DFT results

PbIBr, free-standing 2D crystal | DFT (PBEsol) | electron affinity 4.01 eV
PtSTe, free-standing 2D crystal | optB88-vdW (remark: doubtful) | electron affinity 5.64 eV
SrBi2O4, sheet | DFT (PBEsol) | electron affinity 2.08 eV
BN, sheet | DFT-LDA | electron affinity 1.53 eV